First-principles data

We ran hybrid DFT (HSE06) on CeBr8 in C2/c, No. 15 and found that its calculated least direct gap is 1.58 eV and its calculated band gap with spin-orbit coupling is 1.49 eV.

When Nb6O13 in C2/m, No. 12 is calculated with DFT (r2SCAN), the electrons per atom (filled shells, Nb 4d) is 2.7, the band centre from the Fermi level (filled shells, Nb 4d) is -5.95 eV, the electrons per atom (filled shells, O 2p) is 4.8 and the band centre from the Fermi level (filled shells, O 2p) is -5.90 eV.